* Ag₂MgGeSeTe₃ in Cm: DFT (PBEsol) E_form -0.25 eV per atom